compound  space group  case  functional  remark  result  measured
orthorhombic TiZrSr2O6  Amm2  -  MACE-MPA-0 (machine-learned potential)  -  volume 13.8 Å³/atom  -
In2TeSe  -  sheet, +2% biaxial strain in its plane  PET-OMat-S (machine-learned potential)  -  lowest optical phonon at the zone centre (negative if imaginary) 33.75 cm⁻¹  -
trigonal Mg3Cd3SSe5  P3m1  -  PBE  -  density 4.183 g/cm³; mean distance to the nearest neighbour 2.593 Å; lattice constant a 4.290 Å; lattice constant c 20.85 Å; mean distance from the Mg site to its 4 nearest neighbours 2.593 Å  -
trigonal ordered Ga0.25Al0.75N  P3m1  +0.8% uniaxial strain along [0001]  PET-MAD-S 1.6+D3(BJ) (machine-learned potential)  -  energy relative to the unstrained cell 0.683 meV/atom; uniaxial stress, positive in tension 2.650 GPa  -
Sr2HfNbO6  P4/mmm  at 9 GPa  PBEsol  -  volume 12.8 Å³/atom  -
cubic SnCo2Li  Fm-3m  -  MACE-MPA-0 (machine-learned potential)  -  energy of formation -0.04 eV/atom  -
hexagonal V3Ti3GeSi2  P-62m  -  MACE-MPA-0 (machine-learned potential)  -  lowest optical phonon at the zone centre (negative if imaginary) 128.1 cm⁻¹  -
orthorhombic Au2K2I3Br3  Fmm2  -  PBE  -  mean electron mass 0.19 m_e  -
tetragonal ordered W0.75Mo0.25Se3  P4  at 2 GPa  PET-MAD-S 1.6+D3(BJ) (machine-learned potential)  doubtful: it relaxed to a cell whose proportions differ from the given one's by over 8%  volume 24.6 Å³/atom  -
monoclinic AuSc2NaO4  C2/m  -0.8% uniaxial strain along [100]  PBE  -  volume 14.3 Å³/atom  -
ScInN2  R-3m  -  PBE  -  volume 12.3 Å³/atom  -
hexagonal ordered Ta0.25Nb0.75N  P-6m2  +1% biaxial strain in the (10-10) plane  MACE-MPA-0 (machine-learned potential)  -  volume 11.0 Å³/atom  -
Bi2Sb2SeS2Te3  -  two-dimensional (2D) nanosheet  LDA  -  electron affinity 5.11 eV  -
rhombohedral ordered Sc0.5Ga0.5N  R-3m  -  HSEsol+SOC  -  theoretical band gap 2.58 eV  -
YSc2In3N6  P4mm  P4mm order with 40% unlike pairs  PBEsol  -  theoretical band gap 0.52 eV  -
trigonal ordered Si0.5Ge0.5  P3m1  +1.5% biaxial strain in the (0001) plane  PBEsol  -  lowest optical phonon at the zone centre (negative if imaginary) 69.17 cm⁻¹  -
cubic calcium metal  Fm-3m  at 8 GPa  WC  -  density of states within about 0.2 eV of the Fermi level 0.793 states/eV per atom; mean Fermi velocity 2.518 10⁵ m/s; shear modulus (Hill average) 11.84 GPa; Young's modulus (Hill average) 32.36 GPa; elastic constant C11 45.75 GPa; elastic constant C12 38.01 GPa  Ca (α (A1), Fm-3m) at ambient pressure: shear modulus 7.9 GPa (298 K); Ca (α (fcc), Fm-3m) at ambient pressure: Young's modulus 19.6 GPa
Pt2Se3Te  P-3m1  +2% biaxial strain in the (0001) plane  PBE+D3(BJ)  -  theoretical band gap 0.00 eV  -
hexagonal SnMo3S8  P-6m2  -  LDA  -  volume 17.9 Å³/atom  -
orthorhombic In2Ca2O5  Ima2  -  r²SCAN  -  theoretical smallest direct gap 1.520 eV  -
monoclinic In2S2Se  Cc  -1.5% biaxial strain in the (001) plane  PBEsol  -  longest distance from S to its first shell of neighbours 2.778 Å; strain normal to the (001) plane 1.473 %  -
monoclinic LiSbSe2  Cm  -3% biaxial strain in the (001) plane  LDA  -  mean in-plane stress, positive in tension -4.959 GPa  -
tetragonal CdPd2La2  P4/mbm  -  PBEsol  -  energy of formation -0.73 eV/atom  -
trigonal AlIn2Sb2As  P3m1  -  PBE  -  lowest optical phonon at the zone centre (negative if imaginary) 34.45 cm⁻¹  -